AgSrSBr [P4/nmm] by BLYP (remark: doubtful: it includes the strain energy of another functional's geometry) => formation energy -1.3 eV per atom